First-principles data

According to HSE06 with independent particles, at long wavelengths, orthorhombic ordered Sc$_{0.5}$Al$_{0.5}$N (Pna2$_1$) (wavelength: 589) has a long-wavelength refractive index (HSE06-IPA) of 2.19 and a long-wavelength birefringence in the independent-particle approximation with HSE06 bands of 0.035. According to DFT (r2SCAN), hexagonal Ti$_4$GeN$_3$ (P6$_3$/mmc) has a relative spread of the superconducting gap over the Fermi surface (r2SCAN, with any SOC correction) of 49 %, a clean-limit λ$_L$ (r2SCAN, SOC-corrected where applicable) of 57 nm, an intrinsic coherence length ξ$_0$ (r²SCAN, SOC-corrected where applicable) of 105 nm, an electron–phonon coupling constant times mean square phonon energy (r2SCAN, including any spin–orbit correction) of 917 meV² and an Allen-Dynes logarithmic average frequency ω$_{ln}$ (r2SCAN, any SOC correction included) of 31.9 meV. According to r2SCAN+rVV10, orthorhombic ordered Ba$_{0.5}$Sr$_{0.5}$Sm$_2$O$_4$ (Pmc2$_1$) has a shear elastic modulus of 57 GPa and an elastic modulus (E) of 144 GPa. According to r2SCAN+rVV10, GaZr4Se8 (R-3m) has a total magnetic moment per atom of 0.00 μ_B/atom. At the DFT (r2SCAN) level, MgMnSiO4 (Imma) shows a largest atom-resolved magnetic moment of 4.07 μB, a μ_0M_s of 0.00 T and an E(lowest non-FM order) − E(FM) of -58 meV per magnetic atom. According to r2SCAN+rVV10, from the optical spectrum, tetragonal CaMgBi (I4/mmm) has a Drude plasma frequency of 1.95 eV. At the AMSET without the carriers' screening of phonons (r2SCAN's bands fitted to HSE06's, with spin-orbit coupling) level, rock-salt MgSe (Fm$\bar{3}$m) shows a Fröhlich scattering fraction for holes in the impurity-free crystal at 600 K of 95 %, an AMSET p-type PF_best/PF_worst at 600 K and the optimal doping for the best axis of 1.0, an AMSET best-axis power factor S²σ at optimal hole doping at 600 K of 8.6 μW/(cm K²), an AMSET electrical conductivity at 600 K for a hole concentration of 10¹⁹ cm⁻³ of 8 S/cm and a μ$_h$ (p = 10¹⁹ cm⁻³, 600 K, AMSET) of 5 cm²/(V s). At the r2SCANh level, tetragonal Sc$_2$MoO$_6$ (P4$_2$/mnm) shows a total (electronic + ionic) dielectric constant of 59.1.